Calculated properties

NbRh in Pmma, (001) surface, 4.8 Å film; HSE06 hybrid DFT; computed E_g 0.00 eV [lab value: bulk NbRh (L1_0, P4/mmm): band gap 0 eV (a metal, no gap)]
trigonal BaCa3Pd8 in P3m1, Ca_Pd (q = 0) center (site 1 of 4), 36-site supercell; HSE06 hybrid DFT; average DOS within approximately ±0.4 eV of the Fermi level 0.274 states/eV per atom
tetragonal Ti4FeZn in P4/mmm, Vac_Ti (q = 0) center (13-fold site), 24-site supercell; DFT (PBEsol); average DOS within approximately ±0.4 eV of the Fermi level 1.045 states/eV per atom
orthorhombic ScHfAg in Pnma, (001)-oriented surface, 12.0 Å thick; HSE03; computed E_g 0.00 eV